## CeOCl (cerium oxychloride) in P4/nmm
r²SCAN+U results
crystal density: 5.55 g/cm^3
measured: density = 5.5 g/cm³ (tetragonal)